{"formula": "antiperovskite Mn4N", "sg": "Pm-3m", "case": "dilute Co solute", "xc": "r2SCAN", "remark": "it replaces Mn", "solution enthalpy at the solid solubility limit [eV]": 0.16, "change in volume on solute incorporation [Å³ per solute atom]": -3.1, "magnetic moment of the solute atom [μ_B]": 1.9}
{"formula": "Ta2Ni21B6", "sg": "Fm-3m", "case": "dilute As solute", "xc": "r2SCAN", "remark": "it replaces Ta", "solution enthalpy at the solid solubility limit [eV]": -0.07, "change in volume on solute incorporation [Å³ per solute atom]": -1.1}
{"formula": "B20 CoSi", "sg": "P213", "case": "dilute Ta solute", "xc": "r2SCAN", "remark": "it replaces Si", "solution enthalpy at the solid solubility limit [eV]": 1.72, "change in volume on solute incorporation [Å³ per solute atom]": 8.4}
{"formula": "Ti6Sn2O", "sg": "P-3m1", "case": "dilute Al solute", "xc": "r2SCAN", "remark": "it replaces Sn", "solution enthalpy at the solid solubility limit [eV]": 0.04, "change in volume on solute incorporation [Å³ per solute atom]": -4.3}